| Formula | Case | Functional | Remark | Result |
|---|---|---|---|---|
| α-cristobalite SiO₂(101) (4.9 single silanols per nm²) with adsorbed PH₃ | coverage 0.61 × 10¹⁴ cm⁻², molecular state | r2SCAN+rVV10 | - | deformation energy of the surface 0.05 eV; distortion energy of the adsorbate, E_dist,ads 0.01 eV; interaction energy of the deformed adsorbate and surface -0.39 eV; nonlocal vdW term of the adsorption energy -0.12 eV; change in zero-point energy upon adsorption 0.04 eV; largest harmonic wavenumber of the adsorbed species 2436 1/cm |
| benzotriazole adsorbed on bare Co(0001) | coverage 1.19 × 10¹⁴ cm⁻², molecular state | r2SCAN+rVV10 | - | deformation energy of the surface 0.44 eV; distortion energy of the adsorbate, E_dist,ads 1.14 eV; interaction energy of the deformed adsorbate and surface -3.46 eV; nonlocal vdW term of the adsorption energy -0.89 eV |
| N₂ on the bare rhodium (111) surface | coverage 1.01 × 10¹⁴ cm⁻², molecular state | r2SCAN+rVV10 | - | deformation energy of the surface 0.13 eV; distortion energy of the adsorbate, E_dist,ads 0.02 eV; interaction energy of the deformed adsorbate and surface -0.90 eV; nonlocal vdW term of the adsorption energy -0.15 eV; change in zero-point energy upon adsorption 0.06 eV; largest harmonic wavenumber of the adsorbed species 2233 1/cm |
| HCHO adsorbed on Ir(111)-(2×2)-O with 0.25 ML O in fcc hollows | coverage 0.98 × 10¹⁴ cm⁻², molecular state | r2SCAN+rVV10 | at best metastable, as a reacted form is lower in r2SCAN+rVV10 | deformation energy of the surface 0.19 eV; distortion energy of the adsorbate, E_dist,ads 2.12 eV; interaction energy of the deformed adsorbate and surface -3.38 eV; nonlocal vdW term of the adsorption energy -0.30 eV; change in zero-point energy upon adsorption 0.11 eV; largest harmonic wavenumber of the adsorbed species 3095 1/cm |
| GaEt3 adsorbed on hydroxylated monoclinic ZrO2(-111), with 4.5 bridging OH per nm² | coverage 0.75 × 10¹⁴ cm⁻², molecular state | r2SCAN+rVV10 | a bond of the surface opens | deformation energy of the surface 0.64 eV; distortion energy of the adsorbate, E_dist,ads 0.49 eV; interaction energy of the deformed adsorbate and surface -2.72 eV; nonlocal vdW term of the adsorption energy -0.55 eV |
| benzene adsorbed on bare Si(100), with buckled dimers (p(2×2)) | coverage 0.85 × 10¹⁴ cm⁻², molecular state | r2SCAN+rVV10 | - | deformation energy of the surface 1.63 eV; distortion energy of the adsorbate, E_dist,ads 6.57 eV; interaction energy of the deformed adsorbate and surface -9.97 eV; nonlocal vdW term of the adsorption energy -0.37 eV |
| hexafluoroacetylacetone (enol) adsorbed on bare InP(110) | coverage 0.68 × 10¹⁴ cm⁻², molecular state | r2SCAN+rVV10 | - | deformation energy of the surface 0.53 eV; distortion energy of the adsorbate, E_dist,ads 1.91 eV; interaction energy of the deformed adsorbate and surface -3.69 eV; nonlocal vdW term of the adsorption energy -0.53 eV |
| benzaldehyde adsorbed on 4H-SiC(0001), with one OH on each top Si atom | coverage 1.02 × 10¹⁴ cm⁻², molecular state | r2SCAN+rVV10 | an idealized termination | deformation energy of the surface 0.03 eV; distortion energy of the adsorbate, E_dist,ads 0.00 eV; interaction energy of the deformed adsorbate and surface -0.62 eV; nonlocal vdW term of the adsorption energy -0.39 eV |